When As2 Mg1 Mn2 (P3̄m1, #164) is calculated with HSE06, the volume is 20 Å³/atom.